According to HSE06 on r2SCAN geometries, a Zn atom (bonded to 4 O; 3.68 Å from the defect) at interstitial H (charge -1; as a hydroxyl; nearest metals In at 2.6 Å, Ga at 2.6 Å, In at 2.6 Å, In at 2.6 Å and Ga at 2.9 Å) in amorphous InGaZnO_x (In/Ga/Zn molar ratio 3/2/1) (remark: such values missed their lab check; a learned potential made the glass; it may ionize in a larger cell; metals trap two of the electrons, and in HSE06 such forms are almost never as stable as charge +1) has a quadrupole coupling C_Q of ⁶⁷Zn of 18.7 MHz. According to LAK on r2SCAN geometries, a Zn atom (bonded to 4 O; 3.39 Å from the defect) at an O vacancy holding one H (charge -1; as H on metal; the missing O was bonded to 1 In, 1 Ga and 1 Zn; nearest metals Zn at 1.5 Å, In at 2.1 Å, Ga at 2.5 Å, Zn at 3.3 Å and Zn at 3.4 Å) in amorphous InGaZnO_x (In/Ga/Zn molar ratio 5/1/3) (remark: such values missed their lab check; a learned potential made the glass; it may ionize in a larger cell; metals trap two of the electrons, and in HSE06 such forms are almost never as stable as charge +1; the sign means little, as η is near 1) has a quadrupole coupling C_Q of ⁶⁷Zn of -20.9 MHz.